At the PBEsol level, the TaNbTc2(110) surface (Fm-3m, No. 225) (9.0 Å film) shows a WF of 4.89 eV.